DFT (r2SCAN) gives Fe4Ni3 (space group P6/mmm, No. 191) a nearest-neighbour Fe–Fe distance of 2.20 angstrom, a nearest-neighbour Ni–Ni distance of 2.28 angstrom and a shortest Fe–Ni distance of 2.55 angstrom.
r2SCAN+rVV10 predicts that RbLiCu2Cl4 (space group I222) has a volume of 24.2 Å3/atom.
DFT (r2SCAN) predicts that BaMg3In2 (space group P63/mmc) has a (ρλ)_max (worst transport axis) of 19.8 ×10⁻¹⁶ Ω m².
DFT (r2SCAN) predicts that Bi2Cu2HfO4S2 (space group I4/mmm, No. 139) has a volume of 14.5 Å3/atom.
r2SCAN+U predicts that MnIrO4 (space group Pnc2, No. 30) has a magnitude of the Mn spin magnetic moment with spin-orbit coupling of 2.91 Bohr magnetons, a magnitude of the Ir spin magnetic moment with spin-orbit coupling of 0.40 Bohr magnetons and a net μ_spin (SOC) of 2.26 μB per formula unit.
r2SCAN+U gives CuFe5(PO4)6 (space group R3, No. 146) a modulus of rigidity of 57.9 GPa, an E-modulus of 154 GPa, a transverse contraction ratio of 0.33, a volumetric mass density of 3.57 g cm⁻³, an inverse volume compressibility of 151 GPa and an elastic anisotropy index Aᵁ of 0.11.
hybrid DFT (HSE06) gives GeAtBr (space group P3m1, No. 156) a calculated Eg of 2.36 eV.
DFT (r2SCAN) gives Y6As2P3Se (space group C2/m, No. 12) a shortest Y–P distance of 2.80 angstrom, a shortest Y–As distance of 2.88 angstrom and a shortest Y–Se distance of 2.94 angstrom.
DFT (r2SCAN) predicts that Sm11Ni4In9 (space group Cmmm, No. 65) has a number of 5p electrons per indium atom in filled states of 2.2 and an In 5p-band center vs. EF (occupied states) of -1.99 eV.
r2SCAN+rVV10 predicts that KSrHgBi (space group F-43m) has a volume of 33.5 Å3/atom.
DFT (r2SCAN) predicts that CuNbO3 (space group R-3c, No. 167) has a Pugh ratio (K/G) of 3.78, a longitudinal acoustic velocity of 7.09 km/s, a sound velocity vT (shear mode) of 3.13 km/s, an average speed of sound of 3.54 km/s, a T_Debye of 473 K and a minimal lattice thermal conductivity (k_min) of 1.5 W/m-K.
DFT (r2SCAN) predicts that UIr2Si2 (space group P4/nmm, No. 129) has a partial DOS of U 6d states at EF per eV and U atom of 0.50, a partial DOS of U 5f states at EF per eV and U atom of 1.62, a partial DOS of Ir 5d states at EF per eV and Ir atom of 0.25 and a partial DOS of Si 3p states at EF per eV and Si atom of 0.19.